Calculations on Se-doped InAlP2 (P4̅m2), 3.12% Se_P, 6.8×10²⁰ cm⁻³ (ordered alloy, periodic array of neutral dopants, at the undoped r2SCAN lattice, no spin-orbit coupling) with HSE06 on r²SCAN geometries (remark: not checked against measurements) yield a separation above the conduction band edge of the valley at 0.21 of the way from Γ to Z, undoped host of 0.135 eV, a Δ(E_valley − E_CBM) on doping for the conduction valley at fraction 0.21 from Γ toward Z of 0.001 eV, an undoped-host energy of the conduction-band valley at R measured from the conduction band minimum of 0.323 eV and a doping-induced change in the R conduction-valley energy relative to the CBM of -0.005 eV.
With TASK on r²SCAN geometries, we obtain for Te-doped InAlP2 (P4̅m2), 3.12% Te_P, 6.8×10²⁰ cm⁻³ (ordered alloy, periodic array of neutral dopants, at the undoped r2SCAN lattice, no spin-orbit coupling) (remark: not checked against measurements) a separation above the conduction band edge of the valley at 0.21 of the way from Γ to Z, undoped host of 0.108 eV, a Δ(E_valley − E_CBM) on doping for the conduction valley at fraction 0.21 from Γ toward Z of 0.027 eV, an undoped-host energy of the conduction-band valley at R measured from the conduction band minimum of 0.103 eV and a doping-induced change in the R conduction-valley energy relative to the CBM of 0.042 eV.